1. Cs2SiF6 (cesium fluorosilicate) (space group Fm-3m, cubic), neutral Cs monovacancy, 36-atom supercell: r2SCAN+rVV10 total spin moment per cell 1 μB, maximum local spin moment 0.046 μB
2. Sn5SiGe6 (space group P31m), neutral Sn vacancy (site 1 of 2), 36-atom cell, from the pure elements: DFT (PBEsol) (remark: doubtful) ΔE_f 2.17 eV